Relaxed structures from a DFT study of these cases:
- S in place of one Si atom in the top plane of the Co/Si-terminated CoSi2(110) surface
- S in place of one Si atom 1.9 Å below the Co/Si-terminated CoSi2(110) surface
- S in place of one Si atom 3.8 Å below the Co/Si-terminated CoSi2(110) surface

They can include metastable forms, forms that only their symmetry keeps from distorting, and reference structures, such as a clean host or a free molecule. Many lattices were held, and may come from another functional. Learned potentials proposed many of the starting structures, and made any amorphous part.

A slab (24 Co, 1 S and 47 Si atoms), relaxed in rev-vdW-DF2 with the first 24 atoms held:
72
Lattice="9.2596 0 0 -3.0865 8.73 0 0 0 23" pbc="T T F"
Si 0.772 1.091 5.5
Co 3.086 1.091 5.5
Si 5.401 1.091 5.5
Co 0 3.274 5.5
Si 2.315 3.274 5.5
Si 6.945 3.274 5.5
Si -0.772 5.456 5.5
Si 3.858 5.456 5.5
Co 6.173 5.456 5.5
Si 0.772 7.639 5.5
Co 3.086 7.639 5.5
Si 5.402 7.639 5.5
Co 0 0 7.39
Si 2.315 0 7.39
Si 6.945 0 7.39
Si -0.772 2.183 7.39
Si 3.858 2.183 7.39
Co 6.173 2.183 7.39
Si 0.772 4.365 7.39
Co 3.087 4.365 7.39
Si 5.401 4.365 7.39
Si -2.315 6.548 7.39
Co 0 6.548 7.39
Si 2.315 6.548 7.39
Si 0.768 1.094 9.293
Co 3.091 1.089 9.281
Si 5.41 1.1 9.298
Co 0 3.274 9.297
Si 2.311 3.264 9.277
Si 6.948 3.271 9.293
Si -0.779 5.449 9.277
Si 3.857 5.46 9.281
Co 6.169 5.46 9.281
Si 0.775 7.639 9.281
Co 3.091 7.645 9.272
Si 5.406 7.65 9.298
Si 2.302 6.53 11.135
Co -0.003 0.022 11.196
Si 6.946 0.003 11.169
Si -0.746 2.219 11.241
Si 3.873 2.157 11.184
Co 6.195 2.188 11.196
Co 3.091 4.347 11.154
Si 0.768 4.361 11.19
Si 5.397 4.357 11.162
Co -0.019 6.546 11.154
Si 6.915 6.552 11.185
Si -0.779 8.723 11.161
Si 2.348 3.217 13.018
Si -0.837 5.469 13.018
Co 3.065 7.609 12.994
Co 3.085 1.029 13.05
Si 0.756 1.081 13.131
Si 5.416 1.074 13.102
Co 0.045 3.338 13.122
Si 6.94 3.256 13.131
Si 3.79 5.42 13.11
Co 6.114 5.435 13.052
Si 0.758 7.564 13.11
Si 5.378 7.648 13.102
Si 3.849 2.115 14.944
Co 2.938 4.283 14.931
Si 5.281 4.316 14.913
Co -0.029 6.382 14.931
Si 6.885 6.521 14.941
Si -0.777 8.605 14.916
Co 6.16 2.158 14.979
Si 8.482 2.176 14.962
Si 2.346 6.593 14.959
Si 3.8 8.648 14.956
Co 6.154 8.711 14.979
S 0.613 4.144 15.236

A slab (24 Co, 1 S and 47 Si atoms), relaxed in rev-vdW-DF2 with the first 24 atoms held:
72
Lattice="9.2596 0 0 -3.0865 8.73 0 0 0 23" pbc="T T F"
Si 0.772 1.091 5.5
Co 3.086 1.091 5.5
Si 5.401 1.091 5.5
Co 0 3.274 5.5
Si 2.315 3.274 5.5
Si 6.945 3.274 5.5
Si -0.772 5.456 5.5
Si 3.858 5.456 5.5
Co 6.173 5.456 5.5
Si 0.772 7.639 5.5
Co 3.086 7.639 5.5
Si 5.402 7.639 5.5
Co 0 0 7.39
Si 2.315 0 7.39
Si 6.945 0 7.39
Si -0.772 2.183 7.39
Si 3.858 2.183 7.39
Co 6.173 2.183 7.39
Si 0.772 4.365 7.39
Co 3.087 4.365 7.39
Si 5.401 4.365 7.39
Si -2.315 6.548 7.39
Co 0 6.548 7.39
Si 2.315 6.548 7.39
Si 0.766 1.084 9.299
Co 3.089 1.083 9.271
Si 5.399 1.088 9.281
Co -0.008 3.273 9.271
Si 2.315 3.274 9.287
Si 6.919 3.276 9.288
Si 3.854 5.45 9.294
Si -0.774 5.452 9.281
Co 6.172 5.471 9.295
Si 0.782 7.616 9.288
Co 3.101 7.643 9.295
Si 5.418 7.662 9.322
Si 8.411 2.208 11.105
Si -0.722 8.666 11.105
Si 6.942 0.001 11.186
Si 3.815 2.16 11.192
Co 6.121 2.173 11.189
Si 0.765 4.317 11.192
Co 3.081 4.356 11.192
Si 5.391 4.36 11.168
Si -2.313 6.545 11.185
Co 0.009 6.495 11.189
Si 2.314 6.535 11.168
Co 0.025 0.035 11.252
Co 2.952 1.059 13.029
Co 0.015 3.137 13.029
Co 6.186 5.418 13.038
Co 3.047 7.638 13.039
S 0.749 1.06 13.088
Si 5.324 1.091 13.108
Si 6.933 3.219 13.128
Si 2.355 3.33 13.137
Si -0.746 5.383 13.108
Si 3.845 5.437 13.119
Si 0.724 7.609 13.127
Si 5.347 7.561 13.093
Co 0.031 0.044 14.84
Si 6.947 0.011 14.918
Si -2.306 6.553 14.919
Si 3.764 2.1 14.981
Co 6.097 2.179 14.977
Si 0.726 4.249 14.981
Co 3.084 4.36 15.011
Si 5.4 4.389 14.952
Co 0.022 6.475 14.977
Si 2.338 6.553 14.951
Si 8.417 2.261 15.118
Si -0.673 8.689 15.118

A slab (24 Co, 1 S and 47 Si atoms), relaxed in rev-vdW-DF2 with the first 24 atoms held:
72
Lattice="9.2596 0 0 -3.0865 8.73 0 0 0 23" pbc="T T F"
Si 0.772 1.091 5.5
Co 3.086 1.091 5.5
Si 5.401 1.091 5.5
Co 0 3.274 5.5
Si 2.315 3.274 5.5
Si 6.945 3.274 5.5
Si -0.772 5.456 5.5
Si 3.858 5.456 5.5
Co 6.173 5.456 5.5
Si 0.772 7.639 5.5
Co 3.086 7.639 5.5
Si 5.402 7.639 5.5
Co 0 0 7.39
Si 2.315 0 7.39
Si 6.945 0 7.39
Si -0.772 2.183 7.39
Si 3.858 2.183 7.39
Co 6.173 2.183 7.39
Si 0.772 4.365 7.39
Co 3.087 4.365 7.39
Si 5.401 4.365 7.39
Si -2.315 6.548 7.39
Co 0 6.548 7.39
Si 2.315 6.548 7.39
Si -0.731 5.403 9.226
Si 5.338 7.659 9.226
Si 0.769 1.048 9.309
Co 3.088 1.094 9.298
Si 5.398 1.09 9.283
Co 0.001 3.23 9.287
Si 2.315 3.271 9.283
Si 6.936 3.258 9.296
Si 3.846 5.443 9.296
Co 6.184 5.472 9.314
Si 0.732 7.622 9.309
Co 3.045 7.626 9.287
S 6.919 6.513 11.125
Si 2.364 0.07 11.212
Co 6.18 2.145 11.184
Si 8.502 2.111 11.177
Si 3.849 2.171 11.205
Si 5.339 4.278 11.161
Si 0.74 4.36 11.168
Co 3.048 4.359 11.184
Co -0.122 6.534 11.191
Si 2.242 6.538 11.177
Co 6.2 8.611 11.191
Si 3.863 8.699 11.168
Co 6.197 5.491 12.912
Co 0.006 3.241 13.015
Co 3.053 7.634 13.015
Si 0.751 1.054 13.121
Co 3.09 1.097 13.12
Si 5.423 1.094 13.124
Si 2.309 3.296 13.124
Si 6.944 3.278 13.093
Si 3.86 5.458 13.092
Si 0.742 7.608 13.121
Si -0.723 5.419 13.202
Si 5.348 7.674 13.201
Si 3.917 2.267 14.898
Si 5.465 4.458 14.931
Si -0.813 8.673 14.932
Co 9.238 0.008 15.011
Si -0.729 2.219 14.972
Co 6.198 2.22 14.964
Si 0.778 4.3 14.98
Co 3.112 4.402 14.964
Co 0.013 6.531 15.011
Si 6.903 6.49 14.969
Si 2.332 6.601 14.972
Si 3.793 8.716 14.979
